Computed values

half-Heusler SnPdTi by r²SCAN -> mean atoms-in-molecules (AIM) charge on Ti 1.47 e, mean atoms-in-molecules (AIM) charge on Pd -1.46 e, mean atoms-in-molecules (AIM) charge on Sn 0.00 e
triclinic HgTl₂Ge₂Cl₆ (space group P1̄) by r²SCAN+rVV10 -> mean atoms-in-molecules (AIM) charge on Tl 0.75 e, mean atoms-in-molecules (AIM) charge on Hg 0.02 e, mean atoms-in-molecules (AIM) charge on Ge 1.12 e, mean atoms-in-molecules (AIM) charge on Cl -0.62 e
Ca2Sc3Sb4 (space group P21/c) by r²SCAN+rVV10 -> mean atoms-in-molecules (AIM) charge on Ca 1.38 e, mean atoms-in-molecules (AIM) charge on Sc 1.49 e, mean atoms-in-molecules (AIM) charge on Sb -1.81 e
Sc3MgC4 (space group Immm) by r²SCAN -> mean atoms-in-molecules (AIM) charge on Sc 1.59 e, mean atoms-in-molecules (AIM) charge on Mg 1.57 e, mean atoms-in-molecules (AIM) charge on C -1.49 e
monoclinic RhCa₅ (space group C2/m) by r²SCAN -> mean atoms-in-molecules (AIM) charge on Ca 0.79 e, mean atoms-in-molecules (AIM) charge on Rh -3.52 e
tetragonal Pd₁₂Y₃La (space group P4/mmm) by r²SCAN -> mean atoms-in-molecules (AIM) charge on La 1.46 e, mean atoms-in-molecules (AIM) charge on Y 1.74 e, mean atoms-in-molecules (AIM) charge on Pd -0.56 e
monoclinic PtPdF₅ (space group C2/c) by r²SCAN -> mean atoms-in-molecules (AIM) charge on Pd 1.50 e, mean atoms-in-molecules (AIM) charge on Pt 1.37 e, mean atoms-in-molecules (AIM) charge on F -0.57 e
Sc6Ge2SiSe3 (space group C2/m) by r²SCAN -> mean atoms-in-molecules (AIM) charge on Sc 1.62 e, mean atoms-in-molecules (AIM) charge on Ge -1.83 e, mean atoms-in-molecules (AIM) charge on Si -1.86 e, mean atoms-in-molecules (AIM) charge on Se -1.40 e
Ag2MgF8 (space group P21/c) by r²SCAN -> mean atoms-in-molecules (AIM) charge on Ag 1.57 e, mean atoms-in-molecules (AIM) charge on Mg 1.80 e, mean atoms-in-molecules (AIM) charge on F -0.62 e
orthorhombic Zn₂Na₁₁O₈ (space group Pmm2) by r²SCAN -> mean atoms-in-molecules (AIM) charge on Na 0.83 e, mean atoms-in-molecules (AIM) charge on Zn 1.21 e, mean atoms-in-molecules (AIM) charge on O -1.45 e
rhombohedral TlFrCl₂ (space group R3̄m) by r²SCAN+rVV10 -> mean atoms-in-molecules (AIM) charge on Fr 0.86 e, mean atoms-in-molecules (AIM) charge on Tl 0.73 e, mean atoms-in-molecules (AIM) charge on Cl -0.80 e
monoclinic PtMnLi₂O₆ (space group C2) by r²SCAN -> mean atoms-in-molecules (AIM) charge on Li 0.91 e, mean atoms-in-molecules (AIM) charge on Mn 2.00 e, mean atoms-in-molecules (AIM) charge on Pt 1.91 e, mean atoms-in-molecules (AIM) charge on O -0.96 e
PbPu(AsO4)2 (space group C2/m) by r²SCAN -> mean atoms-in-molecules (AIM) charge on Pb 1.55 e, mean atoms-in-molecules (AIM) charge on Pu 2.58 e, mean atoms-in-molecules (AIM) charge on As 2.82 e, mean atoms-in-molecules (AIM) charge on O -1.22 e
triclinic MnCoTl₂Cl₆ (space group P1̄) by r²SCAN+U -> mean atoms-in-molecules (AIM) charge on Tl 0.80 e, mean atoms-in-molecules (AIM) charge on Co 1.29 e, mean atoms-in-molecules (AIM) charge on Mn 1.48 e, mean atoms-in-molecules (AIM) charge on Cl -0.73 e
hexagonal Ga₄Ni₆Y (space group P6̄m2) by r²SCAN -> mean atoms-in-molecules (AIM) charge on Y 1.75 e, mean atoms-in-molecules (AIM) charge on Ni -0.32 e, mean atoms-in-molecules (AIM) charge on Ga 0.05 e
cubic BiGaMg (space group F4̄3m) by r²SCAN+rVV10 -> mean atoms-in-molecules (AIM) charge on Mg 1.51 e, mean atoms-in-molecules (AIM) charge on Ga -0.31 e, mean atoms-in-molecules (AIM) charge on Bi -1.20 e
rhombohedral Zn₁₆AuSc₂ (space group R3m) by r²SCAN -> mean atoms-in-molecules (AIM) charge on Sc 1.54 e, mean atoms-in-molecules (AIM) charge on Au -1.00 e, mean atoms-in-molecules (AIM) charge on Zn -0.13 e
triclinic C₁₅H₁₇N₃OS (space group P1̄) by r²SCAN+rVV10 -> mean atoms-in-molecules (AIM) charge on C 0.21 e, mean atoms-in-molecules (AIM) charge on H 0.04 e, mean atoms-in-molecules (AIM) charge on O -1.16 e, mean atoms-in-molecules (AIM) charge on N -0.96 e, mean atoms-in-molecules (AIM) charge on S 0.27 e
monoclinic C₆H₁₆Ag₂Br₄N₂ (space group P2₁/c) by r²SCAN+rVV10 -> mean atoms-in-molecules (AIM) charge on Ag 0.45 e, mean atoms-in-molecules (AIM) charge on C 0.17 e, mean atoms-in-molecules (AIM) charge on N -1.10 e, mean atoms-in-molecules (AIM) charge on H 0.17 e, mean atoms-in-molecules (AIM) charge on Br -0.60 e
cubic In₂Hf₆S (space group Fm3̄m) by r²SCAN -> mean atoms-in-molecules (AIM) charge on Hf 0.66 e, mean atoms-in-molecules (AIM) charge on In -1.00 e, mean atoms-in-molecules (AIM) charge on S -1.98 e
orthorhombic iron(II) titanate (space group Cmcm) by r²SCAN+U -> mean atoms-in-molecules (AIM) charge on Fe 1.49 e, mean atoms-in-molecules (AIM) charge on Ti 2.31 e, mean atoms-in-molecules (AIM) charge on O -1.27 e
thiospinel FeCo₂S₄ by r²SCAN -> mean atoms-in-molecules (AIM) charge on Co 0.81 e, mean atoms-in-molecules (AIM) charge on Fe 1.03 e, mean atoms-in-molecules (AIM) charge on S -0.66 e
tetragonal PdMn₄Ti₅ (space group P4/mmm) by r²SCAN -> mean atoms-in-molecules (AIM) charge on Ti 1.17 e, mean atoms-in-molecules (AIM) charge on Mn -1.14 e, mean atoms-in-molecules (AIM) charge on Pd -1.29 e
AgAuTe (space group F-43m) by r²SCAN -> mean atoms-in-molecules (AIM) charge on Ag 0.31 e, mean atoms-in-molecules (AIM) charge on Au -0.28 e, mean atoms-in-molecules (AIM) charge on Te -0.02 e
tetragonal CuPt₉Mg₂ (space group P4/mmm) by r²SCAN -> mean atoms-in-molecules (AIM) charge on Mg 1.66 e, mean atoms-in-molecules (AIM) charge on Pt -0.43 e, mean atoms-in-molecules (AIM) charge on Cu 0.51 e
Ta3MoCr8 (space group P3m1) by r²SCAN -> mean atoms-in-molecules (AIM) charge on Ta 0.76 e, mean atoms-in-molecules (AIM) charge on Mo -0.02 e, mean atoms-in-molecules (AIM) charge on Cr -0.28 e
monoclinic Pt₈NiFe₂ (space group C2/m) by r²SCAN -> mean atoms-in-molecules (AIM) charge on Fe 0.97 e, mean atoms-in-molecules (AIM) charge on Ni 0.51 e, mean atoms-in-molecules (AIM) charge on Pt -0.31 e
MnNbO4 (space group Pm) by r²SCAN+U -> mean atoms-in-molecules (AIM) charge on Mn 1.84 e, mean atoms-in-molecules (AIM) charge on Nb 2.87 e, mean atoms-in-molecules (AIM) charge on O -1.18 e
rhombohedral YCe₃Tl₄S₈ (space group R3̄m) by r²SCAN+rVV10 -> mean atoms-in-molecules (AIM) charge on Tl 0.60 e, mean atoms-in-molecules (AIM) charge on Ce 1.86 e, mean atoms-in-molecules (AIM) charge on Y 2.02 e, mean atoms-in-molecules (AIM) charge on S -1.25 e
tetragonal MnNdPO (space group P4/nmm) by r²SCAN -> mean atoms-in-molecules (AIM) charge on Nd 2.09 e, mean atoms-in-molecules (AIM) charge on Mn 0.80 e, mean atoms-in-molecules (AIM) charge on P -1.51 e, mean atoms-in-molecules (AIM) charge on O -1.38 e
monoclinic InNiSr₃O₆ (space group P2₁/c) by r²SCAN+U -> mean atoms-in-molecules (AIM) charge on Sr 1.59 e, mean atoms-in-molecules (AIM) charge on Ni 1.35 e, mean atoms-in-molecules (AIM) charge on In 1.82 e, mean atoms-in-molecules (AIM) charge on O -1.32 e
La2Ni3AuSb4 (space group P-4m2) by r²SCAN -> mean atoms-in-molecules (AIM) charge on La 1.56 e, mean atoms-in-molecules (AIM) charge on Ni -0.37 e, mean atoms-in-molecules (AIM) charge on Au -0.84 e, mean atoms-in-molecules (AIM) charge on Sb -0.29 e